Simulation summary

According to PBEsol, Cs$_{3}$Na$_{3}$Be$_{3}$(BO$_{3}$)$_{4}$ in R3m has a net moment of 0.0 μB per atom.